When tetragonal thorium tetraboride (P4/mbm) is calculated with r2SCAN, the thorium electric field gradient (Vzz) is 20.4 ×10²¹ V/m², the Th quadrupolar asymmetry parameter ηQ is 0.60, the Th quadrupolar coupling magnitude is 1535 MHz and the maximum thorium nuclear quadrupole resonance (NQR) frequency is 434 MHz. We ran r2SCAN on Ti2WRu (P4/mmm) and found that its Bader partial charge averaged over Ti sites is 1.29 e, its Bader partial charge averaged over W sites is -1.14 e and its Bader partial charge averaged over Ru sites is -1.44 e. When orthorhombic C3H6AgClN4 (Pnma) is calculated with r²SCAN+rVV10, the silver electric field gradient (Vzz) is -25.0 ×10²¹ V/m², the Ag quadrupolar asymmetry parameter ηQ is 0.45, the chlorine electric field gradient (Vzz) is 8.62 ×10²¹ V/m², the Cl quadrupolar asymmetry parameter ηQ is 0.03, the Cl quadrupolar coupling magnitude is 17.0 MHz and the maximum chlorine nuclear quadrupole resonance (NQR) frequency is 8.51 MHz. When Cu4PdS4 (I-42m) is calculated with r2SCAN, the sulfur electric field gradient (Vzz) is 5.22 ×10²¹ V/m², the S quadrupolar asymmetry parameter ηQ is 0.35, the S quadrupolar coupling magnitude is 8.76 MHz and the maximum sulfur nuclear quadrupole resonance (NQR) frequency is 4.47 MHz.